Calculations on SiH(CH3)2(a) → Si(CH3)2(a) + H(a) on the Ru(0001) facet with r2SCAN+rVV10//rev-vdW-DF2 (remark: the same calculation in rev-vdW-DF2 missed its lab check) yield an energy barrier for the surface reaction from the adsorbed initial state of 0.05 eV.

With optB88-vdW//rev-vdW-DF2, we obtain for CH2CH2OH(a) → CH2CHOH(a) + H(a) on the Mo(110) facet (remark: the same calculation in rev-vdW-DF2 missed its lab check) an energy barrier for the surface reaction from the adsorbed initial state of 0.43 eV.

Calculations on *SiH3CH3 → *SiH2CH3 + *H on t-MoSi2(112) (tetragonal phase, Si-terminated) with rev-vdW-DF2 (remark: this method missed its lab check) yield an energy barrier for the surface reaction from the adsorbed initial state of 0.37 eV and an ETS − E(gas-phase reactant) of 0.05 eV.

With optB88-vdW//rev-vdW-DF2, we obtain for the reaction Sc(acac)* → Sc* + acac* on Sc/Si-terminated ScSi(010) (axes c < a < b) (acac: acetylacetonate) (remark: the same calculation in rev-vdW-DF2 missed its lab check; the program warned about an electronic state) an energy barrier for the surface reaction from the adsorbed initial state of 2.45 eV.

Calculations on *AlHI → *AlH + *I on the Al/Co-terminated CoAl(110) facet with RPBE//rev-vdW-DF2 yield an energy barrier for the surface reaction from the adsorbed initial state of 0.81 eV.

With r2SCAN+rVV10//rev-vdW-DF2, we obtain for the reaction Al(MeCp)(CH3)* → Al(CH3)* + (MeCp)* on Al/Sc-terminated Al3Sc(111) (remark: the same calculation in rev-vdW-DF2 missed its lab check; the saddle has no imaginary mode on a rigid slab) an energy barrier for the surface reaction from the adsorbed initial state of 0.07 eV.

With optB88-vdW//rev-vdW-DF2, we obtain for CH2CCCHCH2CHC* → CCHCH2CHC* + CH2C* on Ir(111) (remark: the same calculation in rev-vdW-DF2 missed its lab check) an energy barrier for the surface reaction from the adsorbed initial state of 0.82 eV.

Calculations on the reaction HCl* → Cl* + H* on Cu(111) with RPBE//rev-vdW-DF2 yield an energy barrier for the surface reaction from the adsorbed initial state of 0.44 eV and an ETS − E(gas-phase reactant) of 0.49 eV.